Simulation summary

Formula; Symmetry; System; Theory; Remark; Result
hexagonal Co₆BGa₂; P6̄2m, #189; spins ferromagnetic; DFT (LDA); -; "near-Fermi-level density of states (DOS, window half-width ≈ 0.2 eV) 1.272 states/eV per atom; electron spin polarization in an energy window around EF -54.74 %; maximum local spin moment 0.940 μ_B"
tetragonal PtNi₂Ti; P4/mmm, #123; +3% biaxial strain in the (001) plane; DFT-r2SCAN; doubtful: the average over energy may be far from the value at the Fermi level itself, and can even change the other way; near-Fermi-level density of states (DOS, window half-width ≈ 0.2 eV) 0.508 states/eV per atom
tetragonal Sn₂NiU; P4/nmm, #129; -; AM05; not the ground state; "near-Fermi-level density of states (DOS, window half-width ≈ 0.2 eV) 1.899 states/eV per atom; electron spin polarization in an energy window around EF 46.48 %; maximum local spin moment 1.364 μ_B"
NbNi7; Fm-3m; -; MS-PBEl; -; "near-Fermi-level density of states (DOS, window half-width ≈ 0.2 eV) 0.817 states/eV per atom; electron spin polarization in an energy window around EF -75.37 %; maximum local spin moment 1.012 μ_B"
monoclinic Ni₃Co₄Ag; C2/m, #12; -; SOGGA; -; "near-Fermi-level density of states (DOS, window half-width ≈ 0.2 eV) 1.214 states/eV per atom; electron spin polarization in an energy window around EF -74.39 %; maximum local spin moment 1.720 μ_B"
trigonal Zn₂Rh₃Sb; P3̄m1, #164; -; mBEEF; -; near-Fermi-level density of states (DOS, window half-width ≈ 0.2 eV) 0.525 states/eV per atom
PtC; R-3m; -; rev-vdW-DF2; -; "near-Fermi-level density of states (DOS, window half-width ≈ 0.2 eV) 0.405 states/eV per atom; ⟨vF⟩ 6.948 10⁵ m/s"
trigonal NbSn₂Se₂Te₄; P3m1, #156; -; DFT (LDA); -; near-Fermi-level density of states (DOS, window half-width ≈ 0.2 eV) 0.511 states/eV per atom
tetragonal Tl₂PBi; I4̄2d, #122; +1.5% shear strain between [001] and [110]; DFT-PBEsol; -; "near-Fermi-level density of states (DOS, window half-width ≈ 0.2 eV) 0.141 states/eV per atom; strain energy 0.482 meV per atom; shearing stress (τ) 0.299 GPa"
TaNiB; Cmcm; at 2 GPa; optB88-vdW; -; near-Fermi-level density of states (DOS, window half-width ≈ 0.2 eV) 0.341 states/eV per atom
tetragonal PuAsTe; P4/nmm, #129; -; PBEsol+SOC; -; "near-Fermi-level density of states (DOS, window half-width ≈ 0.2 eV) 2.102 states/eV per atom; maximum local spin moment 4.472 μ_B; largest orbital moment magnitude on any atom 2.563 μ_B"
tetragonal Co₄MoHf₅; P4/mmm, #123; -; PBEsol+SOC; -; "near-Fermi-level density of states (DOS, window half-width ≈ 0.2 eV) 0.908 states/eV per atom; maximum local spin moment 0.828 μ_B; largest orbital moment magnitude on any atom 0.059 μ_B"
CuNi; Pmma; -; TM; -; near-Fermi-level density of states (DOS, window half-width ≈ 0.2 eV) 1.173 states/eV per atom
cubic MgMo₃; Pm3̄n, #223; -; DFT (LDA); -; near-Fermi-level density of states (DOS, window half-width ≈ 0.2 eV) 0.807 states/eV per atom
cubic ZnS; Pm3̄m, #221; -; mBEEF; -; "near-Fermi-level density of states (DOS, window half-width ≈ 0.2 eV) 0.545 states/eV per atom; ⟨vF⟩ 5.361 10⁵ m/s"
monoclinic ordered Hf₀.₅Zr₀.₅I₂Cl; C2, #5; +2% biaxial strain in the (001) plane, other dimensions held; rev-vdW-DF2; doubtful; near-Fermi-level density of states (DOS, window half-width ≈ 0.2 eV) 0.525 states/eV per atom
tetragonal PbZnTe₂; P4/mmm, #123; -; SG4; -; "near-Fermi-level density of states (DOS, window half-width ≈ 0.2 eV) 0.292 states/eV per atom; ⟨vF⟩ 5.734 10⁵ m/s; Voigt–Reuss–Hill shear modulus 21.89 GPa; E_Hill 57.41 GPa; elastic stiffness constant C11 79.23 GPa; elastic stiffness constant C12 56.37 GPa"
monoclinic In₂Ag₃; C2/m, #12; -; r²SCAN+SOC; -; near-Fermi-level density of states (DOS, window half-width ≈ 0.2 eV) 0.262 states/eV per atom
tetragonal SnCuCo; I4mm, #107; at 8 GPa; N12; -; "near-Fermi-level density of states (DOS, window half-width ≈ 0.2 eV) 0.564 states/eV per atom; ⟨vF⟩ 4.258 10⁵ m/s; electron spin polarization in an energy window around EF -17.27 %; maximum local spin moment 0.625 μ_B"
hexagonal Pb₃RuY₃Ge₂; P6̄2m, #189; -; DFT-r2SCAN; -; near-Fermi-level density of states (DOS, window half-width ≈ 0.2 eV) 0.464 states/eV per atom
CaIrFeP2; I-4m2; -; DFT-PBEsol; -; "near-Fermi-level density of states (DOS, window half-width ≈ 0.2 eV) 0.386 states/eV per atom; Voigt–Reuss–Hill shear modulus 94.60 GPa; E_Hill 230.7 GPa; elastic stiffness constant C11 301.0 GPa; elastic stiffness constant C12 116.2 GPa; elastic stiffness constant C13 73.27 GPa"
WPdNi2Ge2; P4mm; +3.38% shear strain between [110] and [001]; DFT (LDA); -; near-Fermi-level density of states (DOS, window half-width ≈ 0.2 eV) 0.766 states/eV per atom
tetragonal Sn₂InLu; P4/nmm, #129; -; optB86b-vdW; -; near-Fermi-level density of states (DOS, window half-width ≈ 0.2 eV) 0.438 states/eV per atom
monoclinic NiCo₂Ti₃Si₃; Cm, #8; -; DFT (LDA); -; near-Fermi-level density of states (DOS, window half-width ≈ 0.2 eV) 0.575 states/eV per atom
A15 Mo3Ge; Pm-3n; -; vdW-DF; doubtful; near-Fermi-level density of states (DOS, window half-width ≈ 0.2 eV) 0.511 states/eV per atom
tetragonal ordered Al₀.₅Ga₀.₅Te; P4/nmm, #129; -1.5% biaxial strain in the (001) plane; DFT-HSE06; doubtful: the k-mesh, or the interpolation on it, may be too coarse; near-Fermi-level density of states (DOS, window half-width ≈ 0.2 eV) 0.384 states/eV per atom
monoclinic PtVGe; P2₁/m, #11; -; DFT (LDA); -; near-Fermi-level density of states (DOS, window half-width ≈ 0.2 eV) 0.556 states/eV per atom
orthorhombic ordered CdS₀.₇₅Te₀.₂₅; Cmmm, #65; -; MGGAC; -; near-Fermi-level density of states (DOS, window half-width ≈ 0.2 eV) 0.027 states/eV per atom
tetragonal Sr₂CdPBi; P4/mmm, #123; -; TM; -; near-Fermi-level density of states (DOS, window half-width ≈ 0.2 eV) 0.217 states/eV per atom
RuSi; Fm-3m; -; DFT-r2SCAN; -; "near-Fermi-level density of states (DOS, window half-width ≈ 0.2 eV) 0.357 states/eV per atom; structural energy difference relative to the P4/nmm form 543.0 meV per atom"
BaVO3; Pm-3m; -; LDA+U; -; "near-Fermi-level density of states (DOS, window half-width ≈ 0.2 eV) 0.294 states/eV per atom; electron spin polarization in an energy window around EF 100 %; maximum local spin moment 1.130 μ_B"
tetragonal Fe₂MgB₂; I4/mmm, #139; -; LDA (VWN); not the ground state; "near-Fermi-level density of states (DOS, window half-width ≈ 0.2 eV) 0.554 states/eV per atom; electron spin polarization in an energy window around EF -56.39 %; maximum local spin moment 1.168 μ_B"